Crystal & Space group & expt. & Functional & Remark & Magnetic moment [μB per atom] \\
\hline
orthorhombic TlYZnS$_{3}$ & #63 & - & r²SCAN+rVV10 & - & 0.0 \\
orthorhombic Hf$_{2}$Ti$_{2}$RuIr$_{3}$ & #38 & - & OFR2 & - & 0.0 \\
SrRuO3 & Pnma & saturation moment per atom = 0.32 μB (GdFeO3-type orthorhombic perovskite, approximate) & r2SCAN & - & 0.0 \\
rhombohedral YIn$_{7}$O$_{12}$ & #148 & - & r2SCAN & - & 0.0 \\
orthorhombic Ga$_{2}$O$_{3}$ (gallium oxide) & #62 & - & r2SCAN & - & 0.0 \\
orthorhombic SbSBr (antimony sulfobromide) & #62 & - & r²SCAN+rVV10 & - & 0.0 \\
monoclinic LiCa$_{3}$GdPd$_{11}$O$_{16}$ & #8 & - & r2SCAN & the magnetic order is undecided & 0.2 \\
orthorhombic LiCl·H$_{2}$O & #63 & - & r²SCAN+rVV10 & - & 0.0 \\